Computed values

1. B in place of one Mo atom 2.4 Å below the Si-terminated hexagonal MoSi2(10-11) surface, B relaxes off the site: RPBE on rescaled rev-vdW-DF2 geometries (remark: the same calculation in rev-vdW-DF2 missed its lab check on pure metals; metastable, as the impurity lies lower away from the site; reference state: metastable, as the impurity lies lower away from the site) E_seg (vs. equivalent site 4.6 Å deep, negative when this site is preferred) -0.75 eV
2. carborundum (SiC) (space group F-43m, no. 216), substitutional Si on the C sublattice at an anti-phase boundary on (110), after shear displacement parallel to the boundary plane, starting from the ideal structure, defect charge q = 0: HSE06 on r²SCAN geometries (remark: not checked against measurements; the reference site may not be converged) E_seg at the site nearest the fault plane, negative for binding -2.564 eV
3. B in place of one Sc atom 2.6 Å below the Sc-terminated ScSi(010) surface, axes c < a < b, B relaxes off the site: r²SCAN+rVV10 on rescaled rev-vdW-DF2 geometries (remark: the same calculation in rev-vdW-DF2 missed its lab check on pure metals; metastable, as a structure with a displaced host atom lies over 1 eV lower; reference state: run without spin, though it may be magnetic) E_seg (vs. equivalent site 4.8 Å deep, negative when this site is preferred) 0.18 eV
4. boron nitride (BN) (space group F-43m, no. 216), zirconium on a boron site at a coherent twin boundary (CTB) on (111), rotational twin, charge state +1: PBEsol on r²SCAN geometries (remark: not checked against measurements) dopant segregation energy at the site closest to the fault plane, taken from the side of the polar fault with the lower dopant energy, negative values meaning segregation is favored -0.096 eV, minimum segregation energy over sites near the planar fault, for the side of the polar fault on which the defect has the lower energy, negative if bound to the fault -0.557 eV
5. elemental silicon (Si) (space group P6_3/mmc, no. 194), interstitial Na at the I3 (T2) stacking fault on (0001), in the q = +1 charge state: PBEsol on rescaled r²SCAN geometries (VASP) (remark: not checked against measurements) ΔE_seg (most stable site in or adjacent to the fault, < 0 if bound) 0.009 eV
6. scandium trialuminide (Al3Sc) (space group Pm-3m, no. 221), substitutional Si on the Sc sublattice at an anti-phase boundary on (111), displacement vector 1/2[1-10]: r²SCAN (VASP) (remark: not checked against measurements; the reference site may not be converged) E_seg at the site nearest the fault plane, negative for binding -1.030 eV, change in the fault energy per 1% of sites (of the Sc sites, estimated for a dilute random solution) -15.3 mJ/m²
7. substitutional As on the Rh site 0.8 Å below the Si-terminated (011) surface of MnP-type RhSi, b < a < c setting, As relaxes off-site: RPBE on rescaled rev-vdW-DF2 geometries (remark: the same calculation in rev-vdW-DF2 missed its lab check on pure metals; metastable, as the impurity lies lower away from the site; reference state: a whole plane shifted sideways, so it may depend on the slab's size) E_seg (vs. equivalent site 3.3 Å deep, negative when this site is preferred) -1.16 eV
8. gallium(III) antimonide (GaSb) (space group F-43m, no. 216), substitutional Zr on the Ga sublattice at an anti-phase boundary on (110), in the q = +1 charge state: r²SCAN (VASP) (remark: not checked against measurements) E_seg at the site nearest the fault plane, negative for binding 0.469 eV, minimum segregation energy among sites near the fault, negative if attractive -0.025 eV